Formula, Symmetry, System, observed, Theory, Remark, Result
wurtzite ZnS, "P63mc, hexagonal", biaxially strained by +1.5% in the (10-10) plane, unstrained ZnS (ZnS type): static permittivity = 8.3, PBEsol, -, static relative permittivity 9
TaNbCN, Pmn21, -, -, PW91, doubtful: it includes the strain energy of another functional's geometry, energy relative to the Cm ordering with 75% unlike pairs -0.536 meV atom⁻¹
monoclinic Ge5SnSiC5, "Pm, monoclinic", "+1% strain along the [010] axis, no transverse cell relaxation", -, MACE-MPA-0 (machine-learned potential), -, energy relative to the unstrained structure 0.767 meV atom⁻¹; stress along the uniaxial loading direction (positive for tension) 1.663 GPa
monoclinic NbSiC2, "Pm, monoclinic", -, -, LDA, -, "⟨d_NN⟩ (Nb site, 4-fold coordination) 2.068 angstrom"
orthorhombic NiAlTa2, "Pmm2, orthorhombic", under 8 GPa, -, PBEsol, -, computed bandgap 0.0 eV
tetragonal CdP2, "I4122, tetragonal", -, -, PBE, -, formation energy -0.1 eV per atom
orthorhombic TiTa2Si6, "C222, orthorhombic", -, -, PBE, -, average DOS within approximately ±0.2 eV of the Fermi level 0.244 states/eV per atom
CrCoS2Br2, -, "2D form, isotropic in-plane strain of -0.8%", -, PET-OMat-S (machine-learned potential), -, energy relative to the unstrained structure 1.092 meV atom⁻¹; avg. in-plane σ_2D (tension > 0) -0.830 N/m
tetragonal Si2CGe, "P-4m2, tetragonal", biaxially strained by -1% in the (001) plane, -, PBE, -, lattice parameter a 3.423 angstrom; c-axis length 5.187 angstrom; calculated density 3.848 g/cm³; mean NN distance 2.072 angstrom; min. Si–1NN distance 1.984 angstrom; longest Si bond length in the first coordination shell 1.984 angstrom
rock-salt InAs, -, biaxially strained by -0.8% in the (111) plane, -, SCAN, -, average DOS within approximately ±0.2 eV of the Fermi level 0.532 states/eV per atom; average v_F 8.516 10⁵ m/s; energy relative to the unstrained structure 1.236 meV atom⁻¹; mean in-plane stress σ_∥ (positive = tensile) -0.929 GPa
Li2TaNbS6, R-3, -, -, PBEsol, -, "calculated density 4.324 g/cm³; mean NN distance 2.430 angstrom; lattice parameter a 6.217 angstrom; c-axis length 16.52 angstrom; ⟨d_NN⟩ (S site, 3-fold coordination) 2.441 angstrom"
trigonal ordered AlAs0.5Sb0.5, "P3m1, trigonal", -, -, GW (G0W0@PBEsol), -, computed bandgap 1.0 eV
AgMoO3, Pm-3m, -, -, PBEsol, -, bulk modulus B_0 236 GPa
orthorhombic ZrSiGe2, "Pmm2, orthorhombic", -, -, rSCAN, doubtful: it includes the strain energy of another functional's geometry, formation energy 0.3 eV per atom
trigonal ordered ZnS0.5Se0.5, "P3m1, trigonal", under 1 GPa, -, r2SCAN+D3(BJ), -, lowest optical-branch frequency at the BZ center (negative for an imaginary mode) 46.08 cm⁻¹
monoclinic NbV2TiO8, "Pm, monoclinic", -, -, LDA, -, net magnetization 0.2 μ_B/atom
SiGe, P3m1, -1% uniaxial strain along [1-100], -, GFN1-xTB (tight binding), -, energy relative to the unstrained structure 0.781 meV atom⁻¹; stress along the uniaxial loading direction (positive for tension) -1.080 GPa
orthorhombic FeRu, "Cmmm, orthorhombic", -, -, LDA, -, net magnetization 1.5 μ_B/atom
rhombohedral TaTiC2, "R-3m, rhombohedral", biaxially strained by +1% in the (0001) plane, -, PBEsol, -, lattice parameter a 3.128 angstrom; c-axis length 15.02 angstrom; calculated density 9.897 g/cm³; mean NN distance 2.192 angstrom; min. Ti–1NN distance 2.186 angstrom; longest Ti bond length in the first coordination shell 2.186 angstrom
tetragonal AgTi2, "I4/mmm, tetragonal", fixed Zr2Ag cell, -, PBEsol, -, "mean NN distance 2.968 angstrom; ⟨d_NN⟩ (Ti site, 12-fold coordination) 3.066 angstrom"
Bi3SbS3Te3, -, "2D form, isotropic in-plane strain of +1%", -, HSE06@PBE, -, computed smallest direct gap 1.536 eV
tetragonal WSi2, "I4/mmm, tetragonal", -3% [100] uniaxial strain, "unstrained WSi2 (I4/mmm): density = 9.86 g/cm³; unstrained WSi2 (tetragonal, I4/mmm): c = 7.829 Å", PBEsol, -, c-axis length 7.851 angstrom; calculated density 10.11 g/cm³; mean NN distance 2.592 angstrom; min. Si–1NN distance 2.592 angstrom; longest Si bond length in the first coordination shell 2.625 angstrom; average lateral strain 0.619 %
trigonal ordered Ga0.5Al0.5N, "P3m1, trigonal", under 0.5 GPa, -, vdW-DF2, without LO-TO splitting, ω_max(Γ) 656 cm⁻¹
ScSbSeTe2, -, "2D form, isotropic in-plane strain of +2%", -, PBEsol, doubtful, electron affinity (EA) 4.2 eV